ordered Si$_{0.125}$Ge$_{0.875}$ (#156) by MACE-MPA-0 (machine-learned potential) → energy of formation 0.0 eV/atom
TiReSSe$_3$ (#156) by DFT-LDA (remark: doubtful: it includes the strain energy of another functional's geometry) → energy of formation -0.7 eV/atom
ordered W$_{0.5}$Mo$_{0.5}$O$_3$ (#99) by PW91 → energy of formation -2.1 eV/atom
BaAl$_2$SnO$_6$ (#121) by MACE-MPA-0 (machine-learned potential) → energy of formation -2.4 eV/atom
SiC (#156) by DFT (r2SCAN) → energy of formation -0.4 eV/atom; vs observed: SiC (β, cubic, F-43m): formation enthalpy -65.3 kJ/mol, or -0.338 eV/atom (298 K)
Ti3Ta3C4Si2 (P3m1) by DFT (PBEsol) → energy of formation -0.8 eV/atom
Ta2Si (I4/mcm) by DFT (PBEsol) (remark: doubtful: it includes the strain energy of another functional's geometry) → energy of formation -0.6 eV/atom; vs observed: formation enthalpy -30 kcal/mol (298 K)
ZrNb$_7$ (#10) by SevenNet-0 (machine-learned potential) → energy of formation 0.1 eV/atom
ordered Ta$_{0.25}$Nb$_{0.75}$P (#9), Cc-ordered, unlike-pair fraction 38% by DFT (PBEsol) → energy of formation -1.1 eV/atom
ordered In$_{0.875}$Al$_{0.125}$As$_{0.375}$Sb$_{0.625}$ (#156) by PET-OMat-S (machine-learned potential) → energy of formation -0.1 eV/atom
paraelectric LiNbO3 (R-3c) by DFT (PBEsol) (remark: doubtful: it includes the strain energy of another functional's geometry) → energy of formation -2.6 eV/atom; vs observed: LiNbO3 (R3c): formation enthalpy -1338 kJ/mol
In$_2$AlSb$_2$As (#156) by PET-OMat-S (machine-learned potential) → energy of formation -0.2 eV/atom